{"compound": "GaZr3N2", "space_group": "P63/mmc, no. 194", "system": "C at the N position, site fraction 1/12", "method": "r²SCAN", "density of states within about 0.4 eV of the Fermi level [states/eV per atom]": 0.419}
{"compound": "Cu2Fe3Ni3", "space_group": "Cmmm, no. 65", "method": "r²SCAN", "formation energy [eV/atom]": 0.0}
{"compound": "W2K4OCl10", "space_group": "Fmmm, no. 69", "system": "Se at the Cl position (3-fold site), site fraction 1/20", "method": "r²SCAN", "density of states within about 0.4 eV of the Fermi level [states/eV per atom]": 0.518}
{"compound": "TiP2O6F2", "space_group": "P-3, no. 147", "method": "rVV10", "formation energy [eV/atom]": -2.7}